According to DFT (PBEsol), Hg3STe2 (Imm2) (remark: without LO-TO splitting) has a top zone-centre optical mode of 244 cm⁻¹.